r2SCAN run on Ni2Pt5CoFe2 in P2/m, neutral Co monovacancy, 40-atom cell, μ_i = μ_i(pure element) finished: formation enthalpy = 1.10 eV
HSE06 run on SnPb7Se8 in P-1, neutral antisite Sn on the Se sublattice (site 4 of 4), 32-atom cell, μ_i = μ_i(pure element) (remark: doubtful: it includes the strain energy of another functional's geometry) finished: formation enthalpy = 3.11 eV
r2SCAN run on BaClBr in Pnma, neutral Ba monovacancy, 24-atom cell, μ_i = μ_i(pure element) finished: formation enthalpy = 8.79 eV
PET-OMat-S (machine-learned potential) run on GaIn3Te4 in Pmmm, neutral Te monovacancy (site 3 of 3), 32-atom cell, μ_i = μ_i(pure element) finished: formation enthalpy = 1.22 eV